Simulation summary

| Formula | Space group | System | Method | Remark | Result |
|---|---|---|---|---|---|
| α-cristobalite SiO2(101) with 4.9 single silanols per nm², after adding 4.9 HCl per nm² | - | one impact of a neutral 50 eV Ar atom, incident along the normal, aimed at a point 0.1 Å from the highest Si atom, on a line that passes 1.42 Å from Cl 2.3 Å above the top and 0.07 Å from H 0.8 Å above the top, slab at 0 K, at the moment of the greatest force on the projectile | r²SCAN molecular dynamics | one trajectory, not a mean | total force on the impinging particle 31.6 eV/Å; separation between the projectile and its nearest O neighbour 1.60 Å; depth of the projectile relative to the highest host atom (positive below, negative above) -1.32 Å; kinetic energy carried by the projectile 21.75 eV |
| rearranged form of amorphous Al2O3 with OH, then modified (added HCl: 3.6 per nm²) | - | recoil ejection of AlCl(OH2) from the surface, kick along the outward normal to the group AlCl(OH2) as a whole, which has 3 Al-O bonds to the surface and whose Al lies 1.47 Å below the highest atom, 1.11 nm² cell at 0 K, one trajectory after a recoil of 10.38 eV | r²SCAN molecular dynamics | may be off, as the trajectory didn't conserve energy well; a learned potential made the glass | ΔE_pot(t = 141.47 fs) 6.26 eV; ΔE_pot(t = 189.79 fs) 6.82 eV; ΔE_pot(t = 247.18 fs) 6.72 eV |
| beta-Ga2O3 | C2/m | Cl on O's site next to Zn on Ga's site, charge 0, on the O site with 3 Ga at 1.84 to 1.94 Å and the Ga site with 4 O at 1.84 to 1.87 Å, atom: Zn with 3 O at 1.86 to 1.89 Å and 1 Cl at 2.35 Å, part of the defect | r²SCAN ΔSCF | such values missed their lab check, which had only other elements | Zn 2p core-level shift with respect to Zn_Ga in the -1 charge state 0.99 eV; initial-state contribution to the Zn 2p core-level shift relative to substitutional Zn on the Ga site in charge state -1 1.49 eV; final-state contribution to the Zn 2p core-level shift relative to Zn on the Ga site in charge state -1 -0.50 eV |
| SiH3SiH2 on silicon-terminated tetragonal MoSi2(112) with a pre-existing C6H6 coverage of 1.8 per nm² | - | in-plane cell area 1.65 nm² | optB88-vdW//rev-vdW-DF2 | the same calculation in rev-vdW-DF2 missed its lab check on clean surfaces | ΔE_form (ref. SiH4(g) and H2(g)) -0.83 eV |
| Zn4SeS3 | P-43m, #215 | lead incorporated on the zinc sublattice (Pb_Zn), alloy with ordered site occupancies | G0W0@r²SCAN + r²SCAN relaxation energies | spin-orbit coupling matters here, and is left out; the host's gap may be too narrow; not converged with the cell's size; not checked against measurements | (+/2+) defect level above the top of the valence band 0.69 eV; (0/+) defect level above the top of the valence band 1.15 eV |
| step Rh(acac)3* → Rh(CH3C(O)CHC(CH2)O)(acac)2* + H* on the (211) face of rhodium precovered by 5.6 CO adsorbates per nm² | - | 1.78 nm² cell, acac: acetylacetonate | harmonic transition-state theory on RPBE//rev-vdW-DF2 | may be too fast, as any rise to the separated fragments isn't counted; the reactant is unbound in this method, so this means little | log10 k_fwd (s⁻¹) at 200 °C 8.5; log10 k_fwd (s⁻¹) at 300 °C 9.2; log10 k_fwd (s⁻¹) at 400 °C 9.8 |
| RuO2 (ruthenium dioxide) | P4_2/mnm, #136 | diffusion of interstitial sulfur, top of the 3D migration barrier, 3-fold O-coordinated S, host Ru off-lattice | DFT-r2SCAN | run without spin, though r2SCAN would give the crystal moments | minimum S-O distance 1.55 Å; d(S–V_Ru) with the vacancy at the nearest ideal Ru site 0.86 Å; sulfur hopping distance 1.01 Å |
| isolated V adatom on the 4H SiC(0001) surface in which each top Si atom carries a single H | - | - | DFT-PBEsol | the same calculation in r2SCAN+rVV10 missed its lab check on barriers | adatom migration barrier for hopping in the most favorable direction 0.353 eV |
| aqueous ligand substitution [Ti(C2O4)(OH)2(H2O)2] + C2H2O4 → [Ti(C2O4)2(H2O)3] + H2O | - | ligand, in any protonation state: oxalate | ωB97M-V/C-PCM//B3LYP-D4 with no outer waters | not checked against measurements, and ωB97M-V/SMD's mean absolute error on binding constants is 9.3 log units | decimal logarithm of the equilibrium constant K at 25 °C -3.4 |
| Al(CH3)2Cl adsorbed on Al/Ni-terminated NiAl(110) precovered with 22.4 Ni per nm² | - | 0.94 nm² cell | rev-vdW-DF2 | this method missed its lab check on clean surfaces; the surface itself rearranges; the program warned about an electronic state; the layer rearranges into a higher form than its reference, and a lower one may exist | E_ads (negative if bound) -2.33 eV; ΔE_ads relative to the clean surface (positive = weaker adsorption) -1.17 eV |
| gas-phase abstraction from SiF4 by SiCl3 to form SiF3 and SiCl3F | - | - | r²SCAN-D4//ωB97X-D3(BJ) | - | enthalpy of reaction at 298 K 39.6 kJ mol⁻¹ |
| tetragonal P42/nmc phase of Hf0.5Zr0.5O2 with Al (6.25% of cation sites) and Ti (3.12% of cation sites), charge-balanced by vacancies on 1.56% of the O sublattice | - | fully relaxed, single Zr15Hf14Al2TiO63 SQS | DFT-r2SCAN | the same calculation in r2SCAN+rVV10 missed its lab check; the tetragonal cell is distorted, and is tetragonal only on average | average low-frequency dielectric constant at constant strain 31.6; smallest principal static relative permittivity, strain-clamped 19.8; intermediate principal static κ at fixed strain 34.8; largest principal static εr at constant strain 40.3 |
| amorphous mixed oxide of indium, gallium and zinc in the atomic proportions 5:1:6 | - | In atom (neighbours O at 2.10, 2.15, 2.27, 2.29 and 2.38 Å; H at 2.02 Å; nearest metal In at 3.31 Å; 2.02 Å from the defect) at an O vacancy holding one H (charge 0; as H on metal; the missing O was bonded to 2 In and 2 Zn; nearest metals In at 1.6 Å, In at 2.1 Å, Zn at 2.3 Å, Zn at 3.1 Å and Zn at 3.5 Å) | DFT-r2SCAN | a learned potential made the glass; it may ionize in a larger cell; this form is never the stable one in HSE06 | local s spin magnetization inside the PAW sphere 0.001 electrons; p spin population ρp inside the atom's PAW sphere 0.003 electrons; d-orbital spin population in the atom's PAW sphere 0.002 electrons |
| Cl-modified hydroxylated m-HfO2(-111) (2.3 terminal + 2.3 bridging OH/nm², 0.8 OH/nm² replaced by Cl) | - | recoil ejection of Hf from the surface, out-of-plane outward kick to Hf, surface bonds 6 Hf-O and 1 Hf-Cl, 1.91 Å below the highest atom, 1.31 nm² cell, T 0 K | r²SCAN molecular dynamics | not checked against measurements; may be off, as the trajectory didn't conserve energy well; it passes close to another atom; from the kinematics of one elastic head-on hit from behind, so not a sputtering threshold | lowest helium ion kinetic energy that can impart the threshold recoil 270 eV; lowest neon ion kinetic energy that can impart the threshold recoil 63.4 eV; lowest argon ion kinetic energy that can impart the threshold recoil 38.7 eV; lowest krypton ion kinetic energy that can impart the threshold recoil 26.6 eV; lowest xenon ion kinetic energy that can impart the threshold recoil 23.7 eV; knock-on threshold (incident electron energy) 967 keV |
| amorphous mixed oxide of indium, gallium and zinc in the atomic proportions 10:1:1 | - | O atom (bonded to 3 In and 1 Zn; 3.47 Å from the defect) at an O vacancy (charge 0; the missing O was bonded to 3 In and 1 Zn; nearest metals In at 2.1 Å, In at 2.1 Å, Zn at 2.6 Å, In at 2.9 Å and Zn at 3.7 Å) | HSE06 on r²SCAN geometries | such values missed their lab check; a learned potential made the glass | oxygen-17 quadrupolar coupling C_Q 2.05 MHz |
| monoclinic zirconia | P2_1/c, #14 | complex of magnesium incorporated on the zirconium sublattice and an oxygen vacancy defect (Mg_Zr–v_O), charge +1, spin 1/2, on the O site with 3 Zr at a mean 2.09 Å, about C1 symmetry, nucleus: Zr with 7 O at 2.09 to 2.34 Å, 3.9 Å from the atom with the most spin | DFT-HSE06 | this charge is never the stable one; the sign means little, as η is near 1 | ⁹¹Zr quadrupole coupling constant CQ -32.6 MHz; η_EFG 0.90 |